Within r2SCAN, In2AlGaSe6 [P1] (at 8 GPa) is found to have a volume of 23.3 Å³/atom.

Within r2SCAN, Ti2ZrO6 [Cm] is found to have a volume of 11.6 Å³/atom.

Within r2SCAN+D3(BJ)-ATM, Zn6ZrLa [P-6m2] is found to have a volume of 18.1 Å³/atom.

Lu3Sb2S [P-3m1] was studied in HISS, where its volume equals 25.1 Å³/atom.

W2ZnO4 [Fd-3m] (-2.25% biaxial strain in the (111) plane) was studied in LDA, where its volume equals 10.7 Å³/atom.

Rh5Pb3 [Cmmm] was studied in PET-OMat-S (machine-learned potential), where its volume equals 17.7 Å³/atom.

Na2N2Cl [C2/m] was studied in PBEsol, where its volume equals 16.7 Å³/atom.

Cu2Si [Immm] was studied in N12, where its volume equals 12.1 Å³/atom.